DFT results

When ZnIr2Hf (space group Fm-3m, cubic) is calculated with DFT-PBE, the ρ is 16.54 g/cm3, the atomisation energy per atom is 6.25 eV/atom and the electronic DOS g(EF) is 0.09 per eV per atom.